Q: What does r2SCAN+rVV10 give for Tl3UNp3S8 (R-3m)?
A: The states at the Fermi level per eV per atom of its element (S 3p) is 0.051.

Q: What does DFT (r2SCAN) give for PdRhS4V (Imma)?
A: The states at the Fermi level per eV per atom of its element (Pd 4d) is 0.98, the states at the Fermi level per eV per atom of its element (Rh 4d) is 0.76, the states at the Fermi level per eV per atom of its element (V 3d) is 0.96 and the states at the Fermi level per eV per atom of its element (S 3p) is 0.47.